First-principles data

## InNbO2F2 (No. 29)
r2SCAN+rVV10 results
B0: 28 GPa

## AsTe3 (No. 166)
r2SCAN+rVV10 results
B0: 62 GPa

## Ba7(O2)8 (No. 139)
r2SCAN+rVV10 results
B0: 65 GPa

## TiCuB (No. 63)
r²SCAN results
B0: 194 GPa

## MnV5Cl12 (No. 164)
r2SCAN+U+rVV10 results
B0: 25 GPa

## NiRh2ZrO6 (R3)
r²SCAN results
B0: 212 GPa

## Mg7VO8 (No. 225)
r2SCAN+U results
B0: 169 GPa

## CuPd2Ir3O6 (No. 164)
r²SCAN results
B0: 201 GPa

## DyCuIn (No. 189)
r²SCAN results
B0: 85 GPa

## InAl2BiSb2 (No. 44)
r2SCAN+rVV10 results
B0: 50 GPa

## Pb2V3O9 (No. 164)
r²SCAN results
B0: 207 GPa

## magnesium telluride (MgTe) (No. 181)
r2SCAN+rVV10 results
B0: 43 GPa

## Na2NiTiO4 (No. 10)
r²SCAN results
B0: 128 GPa

## CaBeGe (No. 109)
r²SCAN results
B0: 65 GPa

## RuRhAl4 (P4/mmm)
r²SCAN results
B0: 177 GPa

## CaTiTaVCo2RuSb4 (No. 160)
GGA-PBEsol results
B0: 111 GPa

## TlSb2O6 (No. 162)
r2SCAN+rVV10 results
B0: 106 GPa

## Ba2GeS4 (No. 62)
r²SCAN results
B0: 35 GPa

## chlorotrifluoromethane (CClF3) (No. 160)
r2SCAN+rVV10 results
B0: 9 GPa

## AuAlTe2 (No. 122)
r2SCAN+rVV10 results
B0: 59 GPa

## Sr4Ca5MgTe10 (No. 166)
r²SCAN results
B0: 39 GPa

## Tl2InSbSe4 (R-3m)
r²SCAN results
B0: 44 GPa

## RaPbF6 (No. 148)
r²SCAN results
B0: 39 GPa

## Sr2PbTi4SnO12 (No. 25)
r²SCAN results
B0: 73 GPa